DFT results

Formula; Case; Theory; Remark; Change in transition-state energy from the clean surface, with both energies relative to the gas [eV]
reaction Ru(acac)2(CO)₂* → Ru(CH₃C(O)CHC(CH₂)O)(acac)(CO)₂* + H* on Ru(101̄5) precovered with 5.9 Si per nm²; 1.69 nm² cell, acac: acetylacetonate; rev-vdW-DF2; "this method missed its lab check on clean surfaces' barriers; the clean surface was searched harder than the layer"; 1.64
the reaction CH3OH* → CH3* + OH* on Mo(110) precovered with 2.3 (EtCp) per nm²; 1.75 nm² cell; r²SCAN+rVV10//rev-vdW-DF2; "the same calculation in rev-vdW-DF2 missed its lab check on clean surfaces' barriers; it binds differently on the clean surface; the clean surface's cell may differ in width"; 0.31
conversion of surface-bound N₂O to surface-bound N₂ and one O adatom on Rh(111) with acac preadsorbed at an areal density of 1.9 nm⁻²; 1.57 nm² cell, acac: acetylacetonate; r²SCAN+rVV10//rev-vdW-DF2; "the same calculation in rev-vdW-DF2 missed its lab check on clean surfaces' barriers; the slab's lower magnetic state isn't used; the clean surface's cell may differ in width"; -0.15